DFT results

Q: What does RPBE + harmonic transition-state theory on rescaled rev-vdW-DF2 geometries and vibrations give for out-diffusion of sulfur at the (111) face of rhodium (areal density 1.8 S atoms/nm², from the strongest binding site no more than 2.15 Å below the surface to the strongest one on it) (remark: not checked against measurements; a host atom moved far off its site; the saddle leads to a state with a displaced host atom)?
A: The base-10 logarithm of the rate constant in s⁻¹ at 200 °C is 11.4, the base-10 logarithm of the rate constant in s⁻¹ at 300 °C is 11.7 and the base-10 logarithm of the rate constant in s⁻¹ at 400 °C is 11.8.

Task: estimate the r2SCAN+rVV10//rev-vdW-DF2 result for CdCl2-type NiI2 (R-3m) (remark: not checked against measurements; open d shells are described poorly without a U).
Answer: Gibbs free energy of formation at 200 °C from solid Ni and I2 gas at 1 bar (harmonic approximation) -0.358 eV atom⁻¹, Gibbs free energy of formation at 300 °C from solid Ni and I2 gas at 1 bar (harmonic approximation) -0.307 eV atom⁻¹ and Gibbs free energy of formation at 400 °C from solid Ni and I2 gas at 1 bar (harmonic approximation) -0.256 eV atom⁻¹

Q: What does r2SCAN + spin-orbit coupling + Boltzmann transport with a constant mean free path give for B20 RhSi (P213) (r2SCAN structure) (remark: the same calculation in r2SCAN missed its lab check; the mean Hall coefficient's sign depends on the scattering that is assumed)?
A: The ordinary low-field Hall coefficient RH at 295 K (negative for electrons) is -0.112 ×10⁻¹⁰ m³/C.

Task: estimate the r2SCAN+rVV10 result for the reaction HfCp(OMe)3 → Hf(C5H5)(OMe)2* + OMe* (HfCp(OMe)3 = (cyclopentadienyl)trimethoxohafnium) on bare Co(0001) (0.84 nm² cell) (remark: this method missed its lab check on barriers; crowded by its periodic images).
Answer: activation energy Ea referenced to the adsorbed state 0.29 eV and ΔE‡ relative to the separated reactants -1.79 eV

Task: estimate the transition-state theory on rev-vdW-DF2//r2SCAN+rVV10 result for bis(tert-butylimido)bis(dimethylamido)molybdenum adsorbed on a full inhibitor layer of butylphosphonic acid (bound by BuPO3H2 + OH* → PC4H10O3* + H2O; 5.4 per nm²), less one molecule per cell, on amorphous Al2O3 with 7.2 OH per nm² (1.11 nm² cell) (remark: not checked against measurements; crowded by its periodic images; one patch of a glass that a learned potential made; the reference layer relaxed to a lower form; the slab has a lower form; with estimated vibrations).
Answer: log10 of the molecular desorption rate constant in s⁻¹ at 150 °C 11.8

Task: estimate the r2SCAN+rVV10//rev-vdW-DF2 result for the reaction CH2CC* → CHCC* + H* on Al-terminated θ-CuAl2(001) (remark: not checked against measurements; the surface itself rearranges).
Answer: reaction energy at infinite separation of the adsorbed species 0.60 eV

Q: What does r2SCAN ΔSCF give for a Zn atom (neighbours O at 1.93, 1.98, 2.17 and 2.37 Å; H at 1.70 Å; nearest metal Zn at 2.61 Å; 1.7 Å from the defect) at an O vacancy holding one H (charge +1; as H on metal; the missing O was bonded to 1 In, 1 Ga and 2 Zn; nearest metals Zn at 1.9 Å, Zn at 2.0 Å, Ga at 2.9 Å, Ga at 3.0 Å and In at 3.7 Å) in amorphous In-Ga-Zn oxide (In:Ga:Zn = 4:2:3) (remark: not checked against measurements; a learned potential made the glass; includes a lasting rearrangement of the glass; without the cell's charged background, about 0.2 eV higher per unit of positive charge)?
A: The Zn 2p BE shift vs. mean Zn BE of the defect-free film is 0.46 eV.

Q: What does RPBE//r2SCAN+rVV10 give for the reaction C2H5* → C2H4 + H* at a full inhibitor layer of iodoethane (bound by EtI → C2H5* + I*; 2.7 per nm²) on pristine Cu(111) (cell footprint 1.48 nm²) (remark: r2SCAN+rVV10 missed its lab check on layers' densities and losses)?
A: The activation energy barrier is 0.88 eV, the energy change of reaction, with the products still adsorbed is 0.43 eV, the ΔE_rxn to the separated products is -0.02 eV and the desorption energy E_des of the gas-phase product is -0.46 eV.